Calculated properties

orthorhombic La2Rh4AgSn3 (C222, No. 21) by HSE06 -> electronic density of states near the Fermi level (within about 0.4 eV) 0.441 states/eV per atom
tetragonal La2Pt2In (P4/mbm, No. 127) by PET-MAD-S 1.6 (machine-learned potential) -> B_0 83 GPa